{"formula": "N adsorbed on clean NiAl(110), coverage 13.0 nm⁻²", "case": "cell area 0.92 nm²", "xc": "r2SCAN+rVV10", "remark": "a rebuilt layer, which a real surface needn't reach; from a provisional projection; its electronic state is in doubt; r2SCAN+rVV10's magnetism here may be an artefact", "mean ICOHP of the intact back bonds to Ni after the modification (lifted surface Al bonded to 3 N of the added atoms) [eV]": -0.86}
{"formula": "(2×2) phase of fcc-site O on Ir(111) at 1/4 ML coverage", "case": "Cl atom (in Cl3OW; bonded to W, and to Ir of the surface; one of 3 alike) of reacted WOCl4 (split into Cl3OW (on Ir and O) and Cl (on Ir)), θ = 0.98 nm⁻²", "xc": "r2SCAN+rVV10", "remark": "other products may be lower", "bond length Cl-W [Å]": 2.39, "bond length Cl-Ir (to the surface) [Å]": 2.49, "height above the adsorbate-free surface's top heavy atom [Å]": 1.3}
{"formula": "Cu", "sg": "Fm-3m", "case": "adsorbed atomic P on the (111) surface, unreconstructed, with the A step (close-packed, with a square microfacet), on the vicinal (557) surface with terraces 12.4 Å wide, one P per 7.6 Å of step, with P in the terrace's middle, in an fcc hollow, bonded to 3 Cu of the terrace", "xc": "DFT (PBEsol)", "height above the unrelaxed terrace [Å]": 1.57, "shortest P-Cu distance [Å]": 2.20}
{"formula": "TiN(111), with a full layer of NH in the places of the next N", "case": "surface N atom (bonded to 3 Ti, and to Si of the adsorbate; level with the adsorbate-free surface's top heavy atom) beside the adsorbed product of the step N-H* + SiH3(NiPr2) → N-SiH3* + HNiPr2, coverage 1.08 per nm²", "xc": "r2SCAN on r2SCAN+rVV10 geometries", "remark": "an idealized termination; the product may have lower forms", "Bader charge of N (ground state) [e]": -1.87, "Bader charge of N (with the core hole, counting its charge) [e]": -1.54}
{"formula": "Ge on Ta's site in amorphous TaB2", "case": "mean over sites", "xc": "RPBE on r2SCAN geometries", "remark": "not checked against measurements; a learned potential made the glass; only 2 sites gave a value; sites were chosen for an easy hop of the host's atom", "binding energy to a neighbouring Ta vacancy (positive if they attract) [eV]": 0.39}
{"formula": "Si(001)-2×1 with all other surface sites capped by H", "case": "band of the antisymmetric Si-H stretch of SiH3 bonded to Ge (2 modes per cell) at the reacting site after the step SiH3CH3(g) → SiH3* + CH3* (at the two atoms of one dimer (bare Si and bare Ge)), simulation cell of 2.4 nm²", "xc": "r2SCAN+rVV10", "remark": "the product may have lower forms", "harmonic wavenumber of the band's lowest mode [cm-1]": 2210, "harmonic wavenumber of the band's highest mode [cm-1]": 2217}
{"formula": "gaseous GaMe(NH3)", "case": "name: ammine(methyl)gallium", "xc": "binary-encounter-Bethe (BEB) theory on G0W0 levels//ωB97X-D3(BJ)", "remark": "not checked against measurements", "electron-impact ionization rate coefficient (Maxwellian electrons, kT = 2 eV) [m³/s]": 1.1e-15, "electron-impact ionization rate coefficient (Maxwellian electrons, kT = 3 eV) [m³/s]": 5.5e-15, "electron-impact ionization rate coefficient (Maxwellian electrons, kT = 5 eV) [m³/s]": 2.4e-14, "electron-impact ionization rate coefficient (Maxwellian electrons, kT = 10 eV) [m³/s]": 9.4e-14}
{"formula": "Al4Sb3As", "sg": "P-43m", "case": "B on As's site, an ordered alloy", "xc": "r2SCAN+rVV10 with HSE06 band edges", "remark": "not converged with the cell's size; spin-orbit coupling matters here, and is left out; a charge may not be stable", "transition level above valence band (0/-1) [eV]": 0.32, "transition level below conduction band (0/-1) [eV]": 1.10}
{"formula": "the reaction Pt(CH3)2(CO)2* → Pt(CH2)(CH3)(CO)2* + H* on Si-terminated PtSi(011) (axes b < a < c) precovered with 3.8 CH3 per nm²", "case": "1.58 nm² cell", "xc": "RPBE//rev-vdW-DF2", "remark": "the reactant is unbound in this method, so this means little", "activation barrier from the adsorbed reactant [eV]": 1.46}
{"formula": "gaseous GaCl2(iPr-amd)", "case": "name: dichloro(N,N'-diisopropylacetamidinato)gallium", "xc": "binary-encounter-Bethe (BEB) theory on G0W0 levels//ωB97X-D3(BJ)", "remark": "not checked against measurements", "electron-impact ionization rate coefficient (Maxwellian electrons, kT = 2 eV) [m³/s]": 7.6e-16, "electron-impact ionization rate coefficient (Maxwellian electrons, kT = 3 eV) [m³/s]": 6.5e-15, "electron-impact ionization rate coefficient (Maxwellian electrons, kT = 5 eV) [m³/s]": 4.5e-14, "electron-impact ionization rate coefficient (Maxwellian electrons, kT = 10 eV) [m³/s]": 2.4e-13}
{"formula": "InGaZnO4 in the amorphous state", "case": "reaction Zn-O + CH3OH → Zn-OCH3 + H-O of one molecule with one Zn-O bond, a single bond of length 2.05 Å selected for low TS energy, target Zn bound to 4 O, departing O bound to 2 Ga plus 2 Zn at 99°, 113° and 126° from the bond", "xc": "PBE0-D3(BJ) on r2SCAN+rVV10 geometries", "remark": "a learned potential made the glass", "calculated gap of the cell at Γ (before the molecule comes) [eV]": 3.34}
{"formula": "Al3Zr4", "sg": "P6/mmm", "case": "C_i-Vac_Al complex, in a hole beside the vacant site", "xc": "DFT (r2SCAN)", "relaxation volume (189-site supercell) [Å³]": 8.2, "distance from the defect atom to the nearest Zr atom [Å]": 2.08, "distance from the C defect atom to the center of the vacant site [Å]": 2.84, "Bader charge of the C defect atom [e]": -1.86}
{"formula": "additional O atom in a-Ti35Al15N50", "case": "in a single cell, highest saddle point of the easiest unbounded migration path, Al neighbours at 1.75, 1.81, 1.93, 2.18 Å, ZPE-uncorrected", "xc": "DFT (r2SCAN)", "remark": "not checked against measurements; the glass itself settled at a saddle, which makes this unsure; one hop may have a higher saddle; for H in metallic glasses such barriers are mostly above the measured ones; a learned potential made the glass", "activation energy of permeation (per atom, from triplet O2 gas) [eV]": -2.26, "activation energy of diffusion [eV]": 3.34}
{"formula": "a-InGaZnO (In:Ga:Zn = 1:2:1)", "case": "O atom (bonded to 2 In, 1 Ga and 1 Zn; to 2 In and 1 Ga without the defect; 3.29 Å from the defect) at interstitial H (charge -1; as a hydroxyl; nearest metals Ga at 2.3 Å, Ga at 2.4 Å, In at 2.5 Å, Ga at 2.6 Å and In at 2.9 Å)", "xc": "DFT (r2SCAN)", "remark": "such values missed their lab check; a learned potential made the glass; metals trap two of the electrons, and in HSE06 such forms are almost never as stable as charge +1; includes a lasting rearrangement of the glass", "quadrupole coupling C_Q of ¹⁷O [MHz]": -3.34, "field-gradient asymmetry η": 0.78}
{"formula": "CH2CNH(ads) → CH2CN(ads) + H(ads) on CoSi2(110)", "xc": "non-spin-polarized r2SCAN+rVV10//rev-vdW-DF2 in VASP", "remark": "the same calculation in rev-vdW-DF2 missed its lab check; these minima needn't be the lowest", "forward barrier from the local minimum just before the transition state [eV]": 1.344, "reverse barrier from the local minimum just after the transition state [eV]": 0.271}
{"formula": "B1-phase AlN with Be occupying 4.17% and Ge occupying 4.17% of cation sites", "case": "relaxed lattice parameters and positions (zero stress), one Al44Be2Ge2N48 SQS, no configurational averaging", "xc": "DFT (LDA)", "remark": "the same calculation in r2SCAN+rVV10 missed its lab check", "energy relative to the wurtzite phase [meV per formula unit]": 253.9}
{"formula": "diamond (C)", "case": "O_C-Vac_C complex, spin-1/2 center with charge +1, near-Cs symmetry", "xc": "PBEsol on HSE06 geometries", "remark": "may be spin-contaminated", "net spin on all the C atoms [electrons]": 0.99, "net spin on all the O atoms [electrons]": 0.01}
{"formula": "lone Y ad-atom on Rh(110)", "xc": "transition-state theory on RPBE with PBEsol's prefactor", "remark": "the same calculation in r2SCAN+rVV10 missed its lab check on barriers; only a scale, as the barrier is under 3 kT", "rate per path of hopping in the easiest direction (100 °C) [s⁻¹]": 7.2e+10, "rate per path of hopping in the easiest direction (250 °C) [s⁻¹]": 1.6e+11, "rate per path of hopping in the easiest direction (400 °C) [s⁻¹]": 2.4e+11}
{"formula": "a-InGaZnO (In:Ga:Zn = 2:1:1)", "case": "Zn atom (bonded to 4 O; 3.81 Å from the defect) at an O vacancy (charge 0; the missing O was bonded to 3 In and 1 Zn; nearest metals Zn at 1.5 Å, In at 2.1 Å, In at 2.1 Å, In at 2.6 Å and In at 3.5 Å)", "xc": "DFT (r2SCAN)", "remark": "such values missed their lab check; a learned potential made the glass; it may ionize in a larger cell", "quadrupole coupling C_Q of ⁶⁷Zn [MHz]": 20.9, "field-gradient asymmetry η": 0.70}
{"formula": "hydrogenated a-Si containing 10 atomic percent hydrogen (represented by H12Si108)", "case": "reaction Si-Si + CH3OH → Si-OCH3 + H-Si of one molecule with one Si-Si bond, at one 2.45 Å bond picked for a low transition state, with the attacked Si bonded to 1 H and 3 Si, and the leaving Si to 4 Si at angles of 109°, 119° and 122° to the bond", "xc": "rev-vdW-DF2 on r2SCAN+rVV10 geometries", "remark": "barely checked against measurements; a learned potential made the glass; probably about 0.2 eV too low, to judge by coupled cluster on molecules", "activation barrier (from the molecule's lowest state beside the bond) [eV]": 1.24}
{"formula": "3C-gallium monophosphide", "case": "substitutional Tc impurity at the Ga site, charge -1, spin 1/2, about C3v symmetry, nucleus: Ga with 4 P at 2.37 Å, 3.81 Å from the atom with the most spin, mean of 6 alike", "xc": "hybrid DFT (HSE06)", "net spin on the atom (in its Voronoi cell) [electrons]": 0.004, "net s spin on the atom (in its PAW sphere) [electrons]": 0.002, "net p spin on the atom (in its PAW sphere) [electrons]": 0.002}
{"formula": "missing O atom with 2 F atoms added, near the boundary of amorphous HfO2 on amorphous SiO2", "case": "2.7 Å deep in a-HfO2, measured from interface 1", "xc": "hybrid DFT (HSE06)", "remark": "one site in one model; includes a wider rearrangement of the stack; involves a charge at which the stack's own anions bond to each other; this method missed its lab check", "transition level above valence band of amorphous HfO2 (+2/0) [eV]": 1.12}
{"formula": "monoclinic O2Zr", "case": "Ba_Zr center, net magnetization 1 μB (q = -1), 0 μB (q = -2)", "xc": "hybrid DFT (HSE06)", "remark": "one charge is never the lowest (negative U); such values missed their lab check", "relaxation energy (charge -1, from the geometry of charge -2) [eV]": 1.23, "Huang Rhys factor (charge -1, from the geometry of charge -2)": 41, "effective phonon energy (charge -1, along the -1/-2 configuration coordinate) [meV]": 25, "relaxation energy (charge -2, from the geometry of charge -1) [eV]": 1.62, "Huang Rhys factor (charge -2, from the geometry of charge -1)": 55, "effective phonon energy (charge -2, along the -1/-2 configuration coordinate) [meV]": 26}
{"formula": "O vacancy close to the interface of a HfO2/SiO2 gate stack on Si0.75Ge0.25(001) biaxially strained to match Si", "case": "0.7 Å into the amorphous SiO2 from interface 1, the upper (001) face of Si0.75Ge0.25 against SiO2, total charge 0, reaction: Si-Si + HF → Si-F + H-Si", "xc": "r2SCAN+rVV10", "remark": "one path at one site in one model; the products have a lower arrangement; not checked against measurements", "energy of the final state relative to the neutral site alone and HF in the gas [eV]": -2.09}
{"formula": "amorphous In-Zn oxide (In:Zn = 1:5)", "case": "O atom (neighbours Zn at 1.90 Å (which has 3 O), Zn at 2.02 Å (4 O), Zn at 2.09 Å (4 O), In at 2.24 Å (5 O); 2.25 Å from the defect) at an O vacancy holding one H (charge +1; as H on metal; the missing O was bonded to 4 Zn; nearest metals Zn at 1.9 Å, Zn at 2.0 Å, Zn at 2.1 Å, Zn at 2.1 Å and Zn at 3.5 Å)", "xc": "r2SCAN ΔSCF", "remark": "not checked against measurements; a learned potential made the glass; without the cell's charged background, about 0.2 eV higher per unit of positive charge", "core-level O 1s binding-energy shift (relative to its element's mean in the defect-free film) [eV]": 0.22}
{"formula": "the reaction Ta(CH3)3Cl2* → Ta(CH3)2Cl2* + CH3* on Al-terminated Al3Ta(110) precovered with 5.0 C2H5 per nm²", "case": "1.4 nm² cell", "xc": "optB88-vdW//rev-vdW-DF2", "remark": "the same calculation in rev-vdW-DF2 missed its lab check on clean surfaces' barriers; the barrier may be too high, as the path starts above the reactants' lowest state; a lower path may have been missed; DFT didn't follow the whole path", "activation barrier from the adsorbed reactant [eV]": 1.53, "energy of the transition state relative to the gas-phase reactant [eV]": 0.92}
{"formula": "non-crystalline Ga-Zn oxide of metal composition Ga:Zn = 1:5", "case": "O atom (bonded to 1 Ga and 2 Zn; 3.96 Å from the defect) at interstitial H (charge +1; as a hydroxyl; nearest metals Zn at 2.4 Å, Ga at 2.5 Å, Zn at 2.6 Å, Ga at 2.6 Å and Zn at 2.8 Å)", "xc": "DFT (r2SCAN)", "remark": "not checked against measurements; a learned potential made the glass; without the cell's charged background, about 0.2 eV higher per unit of positive charge; with the core hole its sign may differ", "initial-state O 1s binding-energy shift (relative to its element's mean in the defect-free film) [eV]": -0.04, "initial-state O 1s binding-energy shift (relative to the same atom without the defect) [eV]": 0.12}
{"formula": "NiCp2 adsorbed on Ni/Si-terminated NiSi(111) precovered with 7.8 Ni per nm²", "case": "A = 1.54 nm²", "xc": "RPBE//rev-vdW-DF2", "remark": "the same calculation in rev-vdW-DF2 missed its lab check on clean surfaces; an adsorbate's ring lies on the surface, and has nearly left its metal; it binds differently on the clean surface", "change in adsorption energy from the clean surface (positive if weaker) [eV]": -0.38}
{"formula": "bare amorphous Al2O3", "case": "one impact of a neutral 35 eV Ar atom, incident along the normal, aimed at a point 0.1 Å from the highest atom, which is O, on a line that passes 0.10 Å from O at the top and 1.49 Å from Al 0.5 Å below the top, slab at 0 K, at the moment of the greatest force on the projectile", "xc": "PBEsol on r2SCAN geometries", "remark": "not checked against measurements; one trajectory, not a mean; a learned potential made the glass", "potential energy (relative to the slab at rest and the projectile far away) [eV]": 11.72}
{"formula": "reaction WH2Cp2(g) + 5 N2H4(g) → W(s) + 10 HCN(g) + 11 H2(g)", "xc": "RPBE//rev-vdW-DF2", "remark": "this method missed its lab check, putting depositions too far uphill", "electronic reaction energy [eV]": 8.44, "reaction free energy with each gas at 1 bar (200 °C) [eV]": -4.62, "reaction free energy with each gas at 1 bar (300 °C) [eV]": -6.74, "reaction free energy with each gas at 1 bar (400 °C) [eV]": -8.90}
{"formula": "Ti-doped polar orthorhombic Hf0.25Zr0.75O2 (Pca2₁) with Ti on 3.12% of cation sites", "case": "σ = 0, one Zr24Hf7TiO64 SQS supercell, coherent polarization reversal with polar/spacer layer exchange", "xc": "DFT (PBEsol)", "remark": "not checked against measurements; another path to the same state is lower", "switching barrier [meV per formula unit]": 92.4}
{"formula": "bare TaN(100) in the cubic structure following fluorine adsorption, 20.8 × 10¹⁴ cm⁻² F added", "case": "removal of one surface atom as TaF2(g), cell area 0.77 nm²", "xc": "rev-vdW-DF2//r2SCAN+rVV10", "remark": "not checked against measurements; a rebuilt layer, which a real surface needn't reach; an upper bound; r2SCAN+rVV10's magnetism here may be an artefact; the slab may be too thin; the starting surface has a lower form", "removal energy (at the easiest site found, with any ligands taken from the surface) [eV]": 5.69}